Computed values

## Ni3Ge2 (R-3m)
GGA-PBEsol results
remark: without LO-TO splitting
top zone-centre optical mode: 356 cm⁻¹